Computed values

At the GFN1-xTB (tight binding) level, Ga3AlPAs3 (Pmm2) (+1.5% uniaxial strain along [010], other dimensions held) shows a strain energy of 1.207 meV per atom and a σ (uniaxial, tension positive) of 1.259 GPa.

According to HSE06, Zr2CO (R-3m) (-1% uniaxial strain along [0001]) has a calculated bandgap of 0.00 eV.